Compound	Space group	Case	Method	Remark	Result
TaV$_{3}$Ge$_{2}$C$_{2}$	P3m1, #156	-	DFT-r2SCAN	-	mean density of states in a window of roughly ±0.2 eV centred on E$_{F}$ 0.511 states/eV per atom
CaAg2La	Fm-3m	on the lattice of CaMg2La	LDA (VWN)	-	mean density of states in a window of roughly ±0.2 eV centred on E$_{F}$ 0.902 states/eV per atom; average band velocity magnitude at E$_{F}$ 4.002 10⁵ m/s
LaRu2GeSi	I4mm	-	vdW-DF3-opt2	-	mean density of states in a window of roughly ±0.2 eV centred on E$_{F}$ 0.448 states/eV per atom
TiTe$_{2}$	P6$_{3}$/mmc, #194	-	r2SCAN+rVV10	-	mean density of states in a window of roughly ±0.2 eV centred on E$_{F}$ 0.569 states/eV per atom
AgZnSbO$_{4}$	I-4, #82	with the lattice vectors of AgZnAsO$_{4}$	DFT-PBEsol	-	mean density of states in a window of roughly ±0.2 eV centred on E$_{F}$ 0.252 states/eV per atom
EuC2	I4/mmm	+2% biaxial strain in the (001) plane	DFT-PBEsol	doubtful: the average over energy may be far from the value at the Fermi level itself, and can even change the other way	mean density of states in a window of roughly ±0.2 eV centred on E$_{F}$ 2.407 states/eV per atom; average band velocity magnitude at E$_{F}$ 0.617 10⁵ m/s; spin polarization near the Fermi level 94.92 %
Rh$_{3}$IrAl$_{4}$	P4/mmm, #123	-	optB88-vdW	-	mean density of states in a window of roughly ±0.2 eV centred on E$_{F}$ 0.342 states/eV per atom
TiZrTaSe$_{6}$	P3m1, #156	biaxially strained by +1.5% in the (0001) plane, cell otherwise fixed	DFT-HSE06	-	mean density of states in a window of roughly ±0.2 eV centred on E$_{F}$ 0.308 states/eV per atom
AlBAsSb	Pmm2	+1% biaxial strain in the (001) plane, other dimensions held	DFT-PBEsol	-	mean density of states in a window of roughly ±0.2 eV centred on E$_{F}$ 0.072 states/eV per atom; E$_{strained}$ − E$_{unstrained}$ 2.203 meV atom⁻¹; average in-plane stress (tensile positive) 1.718 GPa
PtAg$_{2}$Cu$_{3}$	P-6m2, #187	-	DFT-r2SCAN	-	mean density of states in a window of roughly ±0.2 eV centred on E$_{F}$ 0.310 states/eV per atom
Pt2Mo-type VNi$_{2}$	-	+0.8% (010) biaxial strain	OFR2	-	mean density of states in a window of roughly ±0.2 eV centred on E$_{F}$ 0.869 states/eV per atom; average band velocity magnitude at E$_{F}$ 3.373 10⁵ m/s
AuAlS$_{2}$	I4/mcm, #140	with the lattice vectors of InAlS$_{2}$	DFT (LDA)	-	mean density of states in a window of roughly ±0.2 eV centred on E$_{F}$ 0.241 states/eV per atom
HfSn$_{2}$	Cmcm, #63	-2.25% (001) biaxial strain	AM05	-	mean density of states in a window of roughly ±0.2 eV centred on E$_{F}$ 0.375 states/eV per atom; E$_{strained}$ − E$_{unstrained}$ 9.844 meV atom⁻¹; average in-plane stress (tensile positive) -3.240 GPa
Ca$_{4}$GeAs	P4/mmm, #123	-	HISS	-	mean density of states in a window of roughly ±0.2 eV centred on E$_{F}$ 0.357 states/eV per atom
Gd3GaC	Pm-3m	-	HSE03	-	mean density of states in a window of roughly ±0.2 eV centred on E$_{F}$ 0.371 states/eV per atom; spin polarization near the Fermi level -34.01 %; max. atomic spin moment m$_{s}$ 7.026 Bohr magnetons
Au$_{2}$CdPbS$_{2}$Se$_{2}$	Fmm2, #42	with the lattice vectors of Ag$_{2}$CdPbS$_{2}$Se$_{2}$	PBEsol+D3	-	mean density of states in a window of roughly ±0.2 eV centred on E$_{F}$ 0.427 states/eV per atom